DFT results

PBEsol run on Al₂SSe₂ [Imm2] (remark: doubtful: two programs disagree under PBEsol) finished: volume = 23.7 Å³ per atom
HSEsol run on Nb₂Pd₃ [Immm] finished: volume = 15.3 Å³ per atom